1. Zn diffusion along the Cu(111)/Ti(0001) coincidence interface, 4:3 surface unit cells, twist angle 30°, in-plane strain in Ti of -0.6% and -0.6%: RPBE (remark: the same calculation in r2SCAN missed its lab check; an idealized interface) energy of the substitutional Zn above the most stable state of Zn there 0.00 eV, energy of the pair of substitutional Zn and a vacancy on Cu sites above the most stable state of Zn there 0.68 eV, energy of the Zn interstitial or interstitialcy above the most stable state of Zn there 0.87 eV
2. Zn diffusion along the coincidence interface of Ru(0001) with Si-terminated 3C-SiC(111), lattices matched 4:3 by surface cells, in-plane rotation 30°, SiC lattice strained to fit by 1.4% and 1.4%: DFT-r2SCAN (remark: this method missed its lab check; an idealized interface) energy of the substitutional Zn above the most stable state of Zn there 0.00 eV, energy of the pair of substitutional Zn and a vacancy on Ru sites above the most stable state of Zn there 1.84 eV, energy of the Zn interstitial or interstitialcy above the most stable state of Zn there 3.18 eV